Computed values

Calculations on Ni on Co's site in CoSi in P213 with GGA-PBEsol (remark: not checked against measurements) yield a ΔEf relative to the most stable Ni site (Co-rich limit set by E_f = 0 for a native defect) of 0.49 eV, a ΔEf relative to the most stable Ni site (Si-rich limit set by E_f = 0 for a native defect) of 0.00 eV and a formation energy relative to the most stable Ni site, at the midpoint of the chemical potential range of 0.00 eV.